Simulation summary

Calculations on a sheet of WSeTe (P-3m1) (2 layers) with HSE06@PBE yield an electron affinity (EA) of 2.98 eV.